First-principles data

| Crystal | Space group | Method | Remark | Formation energy per atom [eV per atom] |
|---|---|---|---|---|
| Mg2HgZn2O5 | R3m | PW91 | - | -1.72 |
| Co2PdSi6 | P-3m1 | WC | doubtful: it includes the strain energy of another functional's geometry | -0.46 |
| Nb2Se8I | I422 | TPSS | doubtful: it includes the strain energy of another functional's geometry | -0.61 |
| TaWMoP3 | P3m1 | PBE | doubtful: it includes the strain energy of another functional's geometry | -0.66 |
| Sn4C3Ge | P-4m2 | PET-OMat-S (machine-learned potential) | - | 0.72 |
| Cu2In2SSe3 | C2 | PBE | - | -0.46 |
| Ca2TiVO6 | P4/mmm | PBE | doubtful: it includes the strain energy of another functional's geometry | -2.89 |
| In3Ag5O4 | Cmmm | SCAN | doubtful: it includes the strain energy of another functional's geometry | -0.54 |